Calculated properties

Compound & Functional & Remark & ΔEf (vs. Mo(s), CH4(g), HCl(g), H2O(g), H2(g)) [eV] \\
\hline
adsorbed MoO(C2H4)Cl3 on Mo(110) & optB88-vdW//rev-vdW-DF2 & the same calculation in rev-vdW-DF2 missed its lab check; some starts fell apart, so it may be short-lived & -4.65 \\